First-principles data

| Crystal | Symmetry | System | Method | Atomic volume [Å^3/atom] |
|---|---|---|---|---|
| H (hydrogen) | I4/mmm | at 2 GPa | LDA | 6 |
| 2H-WTe2 | P63/mmc | +2.4% biaxial strain in the (0001) plane | rVV10 | 28 |